When the (100) AuPtTi surface (P4/nmm) (film thickness 10.1 Å) is calculated with r2SCAN, the surface energy per unit area is 2.24 J/m². When the (110) AgLa2OP2 surface (C2/m) (film thickness 12.1 Å) is calculated with MACE-MPA-0 (machine-learned potential), the surface energy per unit area is 1.05 J/m². When the (100) Ge2Lu2Mg surface (P4/mbm) (film thickness 10.6 Å) is calculated with BEEF-vdW (remark: doubtful: it includes the strain energy of another functional's geometry), the surface energy per unit area is 1.39 J/m². When the (001) surface of ReSeTe (F-43m) (15.3 Å film) is calculated with WC (remark: doubtful: it includes the strain energy of another functional's geometry), the surface energy per unit area is 0.63 J/m².